Calculations on Ba2Zn3 in Immm with r²SCAN yield a principal component of the electric field gradient at the barium site of -2.66 ×10²¹ V/m², a barium electric field gradient (EFG) asymmetry parameter of 0.20, an absolute value of the nuclear quadrupole coupling constant of barium of 15.2 MHz and a highest Ba NQR frequency of 7.63 MHz. Calculations on silver tantalum chloride (AgTaCl6) in No. 148 with r²SCAN+rVV10 yield a principal component of the electric field gradient at the chlorine site of 9.60 ×10²¹ V/m², a chlorine electric field gradient (EFG) asymmetry parameter of 0.33, an absolute value of the nuclear quadrupole coupling constant of chlorine of 19.0 MHz and a highest Cl NQR frequency of 9.65 MHz. Calculations on rubidium lead thorium telluride (Rb2PbTh2Te6) in No. 12 with r²SCAN+rVV10 yield a principal component of the electric field gradient at the thorium site of 2.36 ×10²¹ V/m², a thorium electric field gradient (EFG) asymmetry parameter of 0.27, an absolute value of the nuclear quadrupole coupling constant of thorium of 177 MHz and a highest Th NQR frequency of 52.5 MHz. Calculations on Zr3InB in Pm-3m with r²SCAN yield a principal component of the electric field gradient at the zirconium site of -24.9 ×10²¹ V/m², a zirconium electric field gradient (EFG) asymmetry parameter of 0.00, an absolute value of the nuclear quadrupole coupling constant of zirconium of 106 MHz, a highest Zr NQR frequency of 31.8 MHz, a principal component of the electric field gradient at the indium site of 0.00 ×10²¹ V/m² and a principal component of the electric field gradient at the boron site of 0.00 ×10²¹ V/m². Calculations on the Ba-Pd-Au-In compound Ba2Pd4AuIn3 in No. 115 with r²SCAN yield a principal component of the electric field gradient at the barium site of 0.78 ×10²¹ V/m², a barium electric field gradient (EFG) asymmetry parameter of 0.55, an absolute value of the nuclear quadrupole coupling constant of barium of 4.46 MHz and a highest Ba NQR frequency of 2.34 MHz. With r²SCAN, we obtain for lanthanum silver nitride (La3Ag2N) in No. 65 a principal component of the electric field gradient at the silver site of -13.4 ×10²¹ V/m², a silver electric field gradient (EFG) asymmetry parameter of 0.79, a principal component of the electric field gradient at the nitrogen site of -1.73 ×10²¹ V/m², a nitrogen electric field gradient (EFG) asymmetry parameter of 0.27, an absolute value of the nuclear quadrupole coupling constant of nitrogen of 0.855 MHz and a highest N NQR frequency of 0.699 MHz. With r²SCAN, we obtain for MnPtGe in P-6m2 a principal component of the electric field gradient at the manganese site of -0.01 ×10²¹ V/m², a principal component of the electric field gradient at the germanium site of 11.8 ×10²¹ V/m², a germanium electric field gradient (EFG) asymmetry parameter of 0.00, an absolute value of the nuclear quadrupole coupling constant of germanium of 55.8 MHz and a highest Ge NQR frequency of 9.29 MHz. Calculations on Ti6Fe5Rh in Cmmm with r²SCAN yield a principal component of the electric field gradient at the rhodium site of -1.03 ×10²¹ V/m² and a rhodium electric field gradient (EFG) asymmetry parameter of 0.65. With r²SCAN+rVV10, we obtain for the Ni-Bi compound NiBi3 in No. 62 a principal component of the electric field gradient at the nickel site of -1.47 ×10²¹ V/m², a nickel electric field gradient (EFG) asymmetry parameter of 0.67, an absolute value of the nuclear quadrupole coupling constant of nickel of 5.76 MHz and a highest Ni NQR frequency of 3.08 MHz. With r²SCAN+rVV10, we obtain for yttrium gold tin selenide (YAuSnSe3) in No. 62 a principal component of the electric field gradient at the yttrium site of 5.86 ×10²¹ V/m², an yttrium electric field gradient (EFG) asymmetry parameter of 0.87, a principal component of the electric field gradient at the tin site of 13.4 ×10²¹ V/m² and a tin electric field gradient (EFG) asymmetry parameter of 0.63. Calculations on Y3RhPd2In2Sn in Amm2 with r²SCAN yield a principal component of the electric field gradient at the rhodium site of 6.49 ×10²¹ V/m², a rhodium electric field gradient (EFG) asymmetry parameter of 0.03, a principal component of the electric field gradient at the palladium site of 16.2 ×10²¹ V/m², a palladium electric field gradient (EFG) asymmetry parameter of 0.08, an absolute value of the nuclear quadrupole coupling constant of palladium of 259 MHz and a highest Pd NQR frequency of 77.7 MHz. With r²SCAN, we obtain for NiAu3As8 in R-3 a principal component of the electric field gradient at the nickel site of -1.43 ×10²¹ V/m², a nickel electric field gradient (EFG) asymmetry parameter of 0.00, an absolute value of the nuclear quadrupole coupling constant of nickel of 5.59 MHz and a highest Ni NQR frequency of 2.80 MHz. With r²SCAN+rVV10, we obtain for Hf2Zr3P2Te4 in No. 166 a principal component of the electric field gradient at the hafnium site of -7.23 ×10²¹ V/m², a hafnium electric field gradient (EFG) asymmetry parameter of 0.00, an absolute value of the nuclear quadrupole coupling constant of hafnium of 589 MHz and a highest Hf NQR frequency of 126 MHz. With r²SCAN+rVV10, we obtain for antifluorite K2SnCl6 a principal component of the electric field gradient at the potassium site of 0.00 ×10²¹ V/m², a principal component of the electric field gradient at the tin site of 0.00 ×10²¹ V/m², a principal component of the electric field gradient at the chlorine site of 15.4 ×10²¹ V/m², a chlorine electric field gradient (EFG) asymmetry parameter of 0.00, an absolute value of the nuclear quadrupole coupling constant of chlorine of 30.4 MHz and a highest Cl NQR frequency of 15.2 MHz. With r²SCAN, we obtain for the Y-Au-Zn-Al compound Y4AuZn2Al in No. 166 a principal component of the electric field gradient at the zinc site of 0.21 ×10²¹ V/m², a zinc electric field gradient (EFG) asymmetry parameter of 0.00, an absolute value of the nuclear quadrupole coupling constant of zinc of 0.605 MHz, a highest Zn NQR frequency of 0.182 MHz, a principal component of the electric field gradient at the aluminum site of -0.37 ×10²¹ V/m² and an aluminum electric field gradient (EFG) asymmetry parameter of 0.00. With r²SCAN, we obtain for Ca4Ga3Si in Pmm2 a principal component of the electric field gradient at the silicon site of -1.57 ×10²¹ V/m² and a silicon electric field gradient (EFG) asymmetry parameter of 0.93. With r²SCAN, we obtain for vanadium copper antimonide (VCuSb) in No. 139 a principal component of the electric field gradient at the vanadium site of -1.59 ×10²¹ V/m², a vanadium electric field gradient (EFG) asymmetry parameter of 0.30, an absolute value of the nuclear quadrupole coupling constant of vanadium of 2.00 MHz, a highest V NQR frequency of 0.424 MHz, a principal component of the electric field gradient at the copper site of -0.92 ×10²¹ V/m² and a copper electric field gradient (EFG) asymmetry parameter of 0.00. With r²SCAN, we obtain for LiBa2ReN4 in P21/m a principal component of the electric field gradient at the lithium site of 0.35 ×10²¹ V/m², a lithium electric field gradient (EFG) asymmetry parameter of 0.10, an absolute value of the nuclear quadrupole coupling constant of lithium of 0.337 MHz, a highest Li NQR frequency of 0.169 MHz, a principal component of the electric field gradient at the rhenium site of 3.25 ×10²¹ V/m² and a rhenium electric field gradient (EFG) asymmetry parameter of 0.59. Calculations on Cs2Li2PaSe4 in C2/m with r²SCAN+rVV10 yield a principal component of the electric field gradient at the cesium site of -6.46 ×10²¹ V/m², a cesium electric field gradient (EFG) asymmetry parameter of 0.05, an absolute value of the nuclear quadrupole coupling constant of cesium of 0.536 MHz, a highest Cs NQR frequency of 0.115 MHz, a principal component of the electric field gradient at the lithium site of -0.05 ×10²¹ V/m² and a lithium electric field gradient (EFG) asymmetry parameter of 0.76. Calculations on SrAu2Zn2In in P-3m1 with r²SCAN yield a principal component of the electric field gradient at the strontium site of -1.99 ×10²¹ V/m², a strontium electric field gradient (EFG) asymmetry parameter of 0.00, an absolute value of the nuclear quadrupole coupling constant of strontium of 14.7 MHz, a highest Sr NQR frequency of 2.44 MHz, a principal component of the electric field gradient at the zinc site of 6.57 ×10²¹ V/m² and a zinc electric field gradient (EFG) asymmetry parameter of 0.00. With r²SCAN, we obtain for Na2Al(OH)4Cl in P4/nmm a principal component of the electric field gradient at the hydrogen site of 4.17 ×10²¹ V/m², a hydrogen electric field gradient (EFG) asymmetry parameter of 0.04, an absolute value of the nuclear quadrupole coupling constant of hydrogen of 0.288 MHz, a highest H NQR frequency of 0.219 MHz, a principal component of the electric field gradient at the chlorine site of 1.39 ×10²¹ V/m² and a chlorine electric field gradient (EFG) asymmetry parameter of 0.00. Calculations on LaRhIrGe2 in I-4m2 with r²SCAN yield a principal component of the electric field gradient at the germanium site of 5.79 ×10²¹ V/m², a germanium electric field gradient (EFG) asymmetry parameter of 0.21, an absolute value of the nuclear quadrupole coupling constant of germanium of 27.5 MHz and a highest Ge NQR frequency of 4.56 MHz. Calculations on ordered Mg2Sn0.5Ge0.5 in No. 166 with r²SCAN yield a principal component of the electric field gradient at the tin site of 3.58 ×10²¹ V/m², a tin electric field gradient (EFG) asymmetry parameter of 0.00, a principal component of the electric field gradient at the germanium site of -2.54 ×10²¹ V/m², a germanium electric field gradient (EFG) asymmetry parameter of 0.00, an absolute value of the nuclear quadrupole coupling constant of germanium of 12.0 MHz and a highest Ge NQR frequency of 2.01 MHz. With r²SCAN, we obtain for scandium chromium iron boride (Sc2CrFe5B2) in No. 90 a principal component of the electric field gradient at the scandium site of 3.29 ×10²¹ V/m², a scandium electric field gradient (EFG) asymmetry parameter of 0.74, an absolute value of the nuclear quadrupole coupling constant of scandium of 17.5 MHz, a highest Sc NQR frequency of 3.53 MHz, a principal component of the electric field gradient at the chromium site of -3.27 ×10²¹ V/m² and a chromium electric field gradient (EFG) asymmetry parameter of 0.00. With r²SCAN+rVV10, we obtain for C16H14Br2N2O2 in No. 14 a principal component of the electric field gradient at the oxygen site of -15.4 ×10²¹ V/m², an oxygen electric field gradient (EFG) asymmetry parameter of 0.23, an absolute value of the nuclear quadrupole coupling constant of oxygen of 9.50 MHz, a highest O NQR frequency of 2.82 MHz, a principal component of the electric field gradient at the nitrogen site of -7.31 ×10²¹ V/m² and a nitrogen electric field gradient (EFG) asymmetry parameter of 0.35. With r²SCAN+U+rVV10, we obtain for potassium nickel chloride (K2NiCl5) in No. 107 a principal component of the electric field gradient at the potassium site of 0.74 ×10²¹ V/m², a potassium electric field gradient (EFG) asymmetry parameter of 0.05, an absolute value of the nuclear quadrupole coupling constant of potassium of 1.08 MHz, a highest K NQR frequency of 0.538 MHz, a principal component of the electric field gradient at the nickel site of 0.85 ×10²¹ V/m² and a nickel electric field gradient (EFG) asymmetry parameter of 0.00. With r²SCAN, we obtain for yttrium gallium silicide (Y3Ga2Si2) in No. 12 a principal component of the electric field gradient at the gallium site of -3.31 ×10²¹ V/m², a gallium electric field gradient (EFG) asymmetry parameter of 0.35, an absolute value of the nuclear quadrupole coupling constant of gallium of 13.7 MHz, a highest Ga NQR frequency of 6.98 MHz, a principal component of the electric field gradient at the silicon site of 3.38 ×10²¹ V/m² and a silicon electric field gradient (EFG) asymmetry parameter of 0.69. With r²SCAN, we obtain for the Ni-Rh-Zn-Al compound NiRh4ZnAl2 in No. 123 a principal component of the electric field gradient at the zinc site of -0.05 ×10²¹ V/m², a zinc electric field gradient (EFG) asymmetry parameter of 0.00, an absolute value of the nuclear quadrupole coupling constant of zinc of 0.136 MHz and a highest Zn NQR frequency of 0.041 MHz. Calculations on La2IrPt3Al4 in P-4m2 with r²SCAN yield a principal component of the electric field gradient at the lanthanum site of 5.04 ×10²¹ V/m², a lanthanum electric field gradient (EFG) asymmetry parameter of 0.01, an absolute value of the nuclear quadrupole coupling constant of lanthanum of 25.1 MHz and a highest La NQR frequency of 5.37 MHz. Calculations on KGaGeO4 in No. 159 with r²SCAN yield a principal component of the electric field gradient at the potassium site of -1.91 ×10²¹ V/m², a potassium electric field gradient (EFG) asymmetry parameter of 0.00, an absolute value of the nuclear quadrupole coupling constant of potassium of 2.78 MHz, a highest K NQR frequency of 1.39 MHz, a principal component of the electric field gradient at the gallium site of 1.96 ×10²¹ V/m² and a gallium electric field gradient (EFG) asymmetry parameter of 0.00. Calculations on the Sc-Pd-Au compound ScPd3Au4 in No. 71 with r²SCAN yield a principal component of the electric field gradient at the scandium site of -0.89 ×10²¹ V/m², a scandium electric field gradient (EFG) asymmetry parameter of 0.59, an absolute value of the nuclear quadrupole coupling constant of scandium of 4.75 MHz and a highest Sc NQR frequency of 0.979 MHz. Calculations on SbAsP2 in R3m with r²SCAN+rVV10 yield a principal component of the electric field gradient at the antimony site of -16.0 ×10²¹ V/m², an antimony electric field gradient (EFG) asymmetry parameter of 0.00, an absolute value of the nuclear quadrupole coupling constant of antimony of 210 MHz, a highest Sb NQR frequency of 62.9 MHz, a principal component of the electric field gradient at the arsenic site of -11.9 ×10²¹ V/m² and an arsenic electric field gradient (EFG) asymmetry parameter of 0.00.